## diamond-cubic Ge in Fd-3m, interstitial Fe, at the measured lattice, charge +1, spin 3/2, about C3v symmetry, nucleus: Fe with 10 Ge at 2.52 to 2.92 Å, part of the defect and with the most spin
DD-PBE0 on HSE06 geometries results
remark: transition-metal guests' couplings missed their lab check; the orbital term is left out, and may be large
isotropic ⁵⁷Fe hyperfine coupling constant A_iso: -11.9 MHz
iron-57 axial hyperfine constant (A∥ − A_iso)/2: 1.92 MHz

## zinc blende BN, point defect Fe_B, charge 0, spin 5/2, about Td symmetry, nucleus: Fe with 4 N at 1.81 Å, part of the defect and with the most spin
r2SCAN on HSE06 geometries results
remark: transition-metal guests' couplings missed their lab check; the orbital term is left out, and may be large
isotropic ⁵⁷Fe hyperfine coupling constant A_iso: -8.53 MHz
iron-57 axial hyperfine constant (A∥ − A_iso)/2: 0.00 MHz

## wurtzite GaN in No. 186, (Al_Ga + Fe_Ga) complex, charge 0, spin 5/2, about C1 symmetry, nucleus: Fe with 4 N at 1.96 to 1.97 Å, part of the defect and with the most spin
PBEsol on HSE06 geometries results
remark: transition-metal guests' couplings missed their lab check; the orbital term is left out, and may be large
isotropic ⁵⁷Fe hyperfine coupling constant A_iso: -11.4 MHz
iron-57 axial hyperfine constant (A∥ − A_iso)/2: 0.07 MHz

## monoclinic Ga2O3, (Fe_Ga + Si_Ga) complex, charge +1, spin 5/2, on the Ga site with 4 O at a mean 1.84 Å and the Ga site with 6 O at a mean 2.00 Å, about Cs symmetry, nucleus: Fe with 6 O at 1.95 to 2.12 Å, part of the defect and with the most spin
r2SCAN on HSE06 geometries results
remark: transition-metal guests' couplings missed their lab check; the orbital term is left out, and may be large
isotropic ⁵⁷Fe hyperfine coupling constant A_iso: -16.6 MHz
iron-57 axial hyperfine constant (A∥ − A_iso)/2: -0.08 MHz